DFT results

r²SCAN predicts that kagome SnCo has a shear modulus of 65 GPa and a modulus of elasticity in tension of 163 GPa. r²SCAN gives Na7EuBe8SiO32As7 (I-4) a shear modulus of 39 GPa and a modulus of elasticity in tension of 99 GPa. r²SCAN predicts that AlNaO2 (Cm) has a shear modulus of 45 GPa and a modulus of elasticity in tension of 116 GPa. r²SCAN predicts that Al2MnB (Pmmn) has a shear modulus of 64 GPa and a modulus of elasticity in tension of 161 GPa. r²SCAN gives Be7Co4Ti3Si (R-3m) a shear modulus of 104 GPa and a modulus of elasticity in tension of 253 GPa. r²SCAN gives Be4SrO5 (Pmn2_1) a shear modulus of 60 GPa and a modulus of elasticity in tension of 154 GPa. r2SCAN+rVV10 predicts that As6S5 (P1) has a shear modulus of 5 GPa and a modulus of elasticity in tension of 14 GPa. r2SCAN+rVV10 gives Mo2RuTe4 (P-1) a shear modulus of 27 GPa and a modulus of elasticity in tension of 67 GPa. r²SCAN gives RuGdO4 (C2/c) a shear modulus of 76 GPa and a modulus of elasticity in tension of 197 GPa. r²SCAN gives Pt5TiSi (I4/mmm) a shear modulus of 99 GPa and a modulus of elasticity in tension of 261 GPa. r²SCAN gives Cu3NaS2 (I-42d) a shear modulus of 14 GPa and a modulus of elasticity in tension of 37 GPa. r2SCAN+rVV10 predicts that VAg2Cs4AsTe8 (P-1) has a shear modulus of 6 GPa and a modulus of elasticity in tension of 16 GPa. Experimentally, SiC (phase not stated) has a shear modulus of 181 GPa (sublimed, 3.157 g/cm3). Experimentally, SiC (α, P63mc) has a Young's modulus of 466 GPa (ceramic, sintered, Hexoloy). r²SCAN gives SiC (P4_2/mnm) a shear modulus of 160 GPa and a modulus of elasticity in tension of 384 GPa. r²SCAN gives Pd2Ca5As (I4/mcm) a shear modulus of 20 GPa and a modulus of elasticity in tension of 52 GPa. r2SCAN+rVV10 predicts that Ga27Cs8As19 (R3) has a shear modulus of 41 GPa and a modulus of elasticity in tension of 98 GPa. r²SCAN predicts that NdSc4BiSb4 (I4/m) has a shear modulus of 37 GPa and a modulus of elasticity in tension of 94 GPa. r²SCAN gives BePo (P6_3mc) a shear modulus of 34 GPa and a modulus of elasticity in tension of 84 GPa. r²SCAN gives Ca6GeAsN2 (P42/mnm) a shear modulus of 46 GPa and a modulus of elasticity in tension of 111 GPa. r2SCAN+U gives FeNi19O20 (C2/c) a shear modulus of 104 GPa and a modulus of elasticity in tension of 267 GPa. r²SCAN gives FeB3 (C2/m) a shear modulus of 151 GPa and a modulus of elasticity in tension of 379 GPa. r2SCAN+rVV10 gives Y3SrSi4 (Cmcm) a shear modulus of 59 GPa and a modulus of elasticity in tension of 142 GPa. r²SCAN predicts that Ba26LaO27 (Fm-3m) has a shear modulus of 37 GPa and a modulus of elasticity in tension of 96 GPa. r²SCAN predicts that HfTa2Fe2CuInSb2 (Imm2) has a shear modulus of 85 GPa and a modulus of elasticity in tension of 215 GPa. r2SCAN+rVV10 predicts that Li2CO3·H2O (P2_1/c) has a shear modulus of 26 GPa and a modulus of elasticity in tension of 66 GPa. PBEsol gives BiNiPd2Te3 (P3m1) a shear modulus of 26 GPa and a modulus of elasticity in tension of 70 GPa. r2SCAN+rVV10 gives Ba3GeO (Im-3) a shear modulus of 25 GPa and a modulus of elasticity in tension of 63 GPa. r2SCAN+rVV10 predicts that Ga4La3K (Pmmn) has a shear modulus of 16 GPa and a modulus of elasticity in tension of 40 GPa. r2SCAN+rVV10 predicts that TlSe-type TlInS2 (I4/mcm) has a shear modulus of 16 GPa and a modulus of elasticity in tension of 43 GPa. r2SCAN+rVV10 predicts that Bi2Ta16HfCs (P4mm) has a shear modulus of 44 GPa and a modulus of elasticity in tension of 118 GPa. r²SCAN predicts that V2LaCsO7 (P6_3/mmc) has a shear modulus of 23 GPa and a modulus of elasticity in tension of 61 GPa. r²SCAN predicts that VGdO4 (I4_1/amd) has a shear modulus of 49 GPa and a modulus of elasticity in tension of 130 GPa. r²SCAN gives Nb5Ga23BePO48 (P1) a shear modulus of 78 GPa and a modulus of elasticity in tension of 203 GPa.